First-principles data

Within PBEsol ΔSCF on r2SCAN+rVV10 geometries, a surface Rh atom (bonded to 9 Rh, and to Al of the adsorbate; level with the adsorbate-free surface's top heavy atom) beside intact adsorbed AlCl3 on pristine Rh(111) (θ = 1.01 nm⁻²) (remark: its lab check passed, but had no case like this; at best metastable, as a reacted form is lower) is found to have a core-level Rh 3d5/2 binding energy (from the Fermi level, calibrated to one measured line) of 306.80 eV and a core-level Rh 3d5/2 binding-energy shift (relative to the substrate's own line) of -0.42 eV.